Computed values

Calculations on monoclinic lanthanum diselenide (P21/c) with r2SCAN meta-GGA yield a formation energy of -2.02 eV per atom.
With r2SCAN+U, we obtain for triclinic Al3WMo4O20 (P-1) a formation energy of -2.19 eV per atom.
With r2SCAN+rVV10, we obtain for Na2Pb2TeSe2 (R3m) a formation energy of -0.82 eV per atom.
With r2SCAN meta-GGA, we obtain for orthorhombic Cs2Rb2BaSrTh2O8 (Pma2) a formation energy of -2.78 eV per atom.
With r2SCANh, we obtain for monoclinic Ag47S24I (P2/m) a formation energy of -0.14 eV per atom.
Calculations on Ti8Pt8Ge4Si3Sb (I-4m2) with r2SCAN meta-GGA yield a formation energy of -0.96 eV per atom.
Calculations on TcGaAl (P3212) with r2SCAN+rVV10 yield a formation energy of -0.38 eV per atom.
With r2SCAN meta-GGA, we obtain for orthorhombic Zn2OH(OH) (Pmn21) a formation energy of -1.04 eV per atom.
Calculations on orthorhombic MoGa2 (Fddd) with r2SCAN+rVV10 yield a formation energy of -0.12 eV per atom.
With r2SCAN meta-GGA, we obtain for monoclinic KNaLa2V2O8 (P21/m) a formation energy of -2.96 eV per atom.
With r2SCAN+rVV10, we obtain for monoclinic RhOsSbTeS2 (P21) a formation energy of -0.46 eV per atom.
Calculations on triclinic VO[BO2F(OH)] (P-1) with r2SCAN+U+rVV10 yield a formation energy of -2.19 eV per atom.